Simulation summary

mBJ run on monoclinic B6As5Sb (space group No. 6) finished: strong-absorption onset (α = 10 μm⁻¹) = 3.618 eV, reflectance at 589 nm = 27.43 %, optical constant n at 589 nm = 3.199, imaginary refractive index (589 nm) = 0.003, optical constant n at 193 nm = 2.486, imaginary refractive index (193 nm) = 3.555